Simulation summary

When an Ag5Ga4(110) slab in I4/mmm (7.0 Å slab) is calculated with GAM, the mean density of states in a window of roughly ±0.2 eV centred on EF is 0.326 states/eV per atom.